DFT results

Task: estimate the DFT-r2SCAN result for a (10-11) slab of Hg in P63/mmc (slab thickness = 10.0 Å) (remark: doubtful: it includes the strain energy of another functional's geometry).
Answer: surface energy 0.15 J/m2

Q: What does DFT-HSE06 give for a (110) slab of LaRhGe (lanthanum rhodium germanide) in I41md (slab thickness = 4.6 Å) (remark: doubtful: it includes the strain energy of another functional's geometry)?
A: The surface energy is 1.06 J/m2.

Task: estimate the DFT-r2SCAN result for a (100) slab of AgCu9 intermetallic in Cmmm (slab thickness = 3.6 Å).
Answer: surface energy 1.60 J/m2

Task: estimate the optB86b-vdW result for a (010) slab of Pb3S2Se in C2/c (slab thickness = 19.0 Å) (remark: doubtful: it includes the strain energy of another functional's geometry).
Answer: surface energy 0.59 J/m2

Q: What does DFT-r2SCAN give for the (101) surface of Ca4La2As3O2 in I4/mmm (8.9 Å film)?
A: The surface energy is 0.83 J/m2.

Q: What does DFT-HSE06 give for a (100) slab of LaTi2Ga4 intermetallic in I4/mmm (slab thickness = 13.7 Å) (remark: doubtful: it includes the strain energy of another functional's geometry)?
A: The surface energy is 1.49 J/m2.

Q: What does DFT-r2SCAN give for the (10-10) surface of TaW6 in R-3 (10.3 Å film)?
A: The surface energy is 3.67 J/m2.

Task: estimate the DFT (LDA) result for a (110) slab of Ca2Ni3O8 (calcium nickel oxide) in C2/m (slab thickness = 5.0 Å) (remark: doubtful: it includes the strain energy of another functional's geometry).
Answer: surface energy 1.34 J/m2

Q: What does DFT-r2SCAN give for a (11-20) slab of In5NP2Sb2 in R3m (slab thickness = 6.3 Å) (remark: doubtful: the cells may differ in a second way, such as a distortion that only some of them made, so their differences needn't come from the stated change)?
A: The surface energy is 0.43 J/m2.

Task: estimate the BEEF-vdW result for a (100) slab of Ni7GaAs2 (nickel gallium arsenide) in I4/mmm (slab thickness = 7.2 Å) (remark: doubtful: it includes the strain energy of another functional's geometry).
Answer: surface energy 1.36 J/m2

Q: What does r2SCAN+SOC give for a (10-10) slab of YAgAl intermetallic in P-62m (slab thickness = 12.4 Å) (remark: doubtful: it includes the strain energy of another functional's geometry)?
A: The surface energy is 1.36 J/m2.

Q: What does DFT (LDA) give for the (001) surface of Ni3Al in Pmmn (12.8 Å film) (remark: doubtful: it includes the strain energy of another functional's geometry)?
A: The surface energy is 2.39 J/m2.

Task: estimate the DFT-r2SCAN result for the (001) surface of Ba2In2O5 in C2/m (5.9 Å film).
Answer: surface energy 1.20 J/m2

Q: What does DFT-r2SCAN give for a (100) slab of RbK2NbO4 (rubidium potassium niobium oxide) in I-42m (slab thickness = 14.8 Å) (remark: doubtful: it includes the strain energy of another functional's geometry)?
A: The surface energy is 0.42 J/m2.

Task: estimate the r2SCAN+rVV10 result for a (11-20) slab of CoCu2Al4 intermetallic in R-3m (slab thickness = 6.9 Å) (remark: doubtful: it includes the strain energy of another functional's geometry).
Answer: surface energy 1.59 J/m2

Task: estimate the DFT-r2SCAN result for a (110) slab of Zr3Ag5 intermetallic in P4/mmm (slab thickness = 4.7 Å).
Answer: surface energy 1.29 J/m2

Q: What does DFT-PBEsol give for the (110) surface of Nb5Pd4As4 in I4/m (14.8 Å film)?
A: The surface energy is 1.60 J/m2.

Q: What does DFT-HSE06 give for a (110) slab of α-LiMgN in F-43m (slab thickness = 3.5 Å)?
A: The surface energy is 1.22 J/m2.

Q: What does DFT-r2SCAN give for a (11-20) slab of HgPbO3 (mercury lead oxide) in R-3 (slab thickness = 11.6 Å)?
A: The surface energy is 0.81 J/m2.

Task: estimate the EAM (force field) result for a (11-20) slab of CoNiCu6 intermetallic in P3m1 (slab thickness = 5.0 Å).
Answer: surface energy 1.80 J/m2

Task: estimate the N12 result for a (0001) slab of Pd3AuSn2Sb6 (palladium gold tin antimonide) in R-3 (slab thickness = 11.3 Å) (remark: doubtful: it includes the strain energy of another functional's geometry).
Answer: surface energy 0.47 J/m2

Q: What does DFT (LDA) give for the (11-20) surface of BaMgAgGa in R3m (7.0 Å film) (remark: doubtful: it includes the strain energy of another functional's geometry)?
A: The surface energy is 0.87 J/m2.

Q: What does DFT-r2SCAN give for the (010) surface of Ti3VC2N2 in C2/m (6.0 Å film)?
A: The surface energy is 3.03 J/m2.

Task: estimate the r2SCAN+D3(BJ)-ATM result for a (010) slab of MgCdZn2Se4 (magnesium cadmium zinc selenide) in Cm (slab thickness = 10.3 Å) (remark: doubtful: it includes the strain energy of another functional's geometry).
Answer: surface energy 0.52 J/m2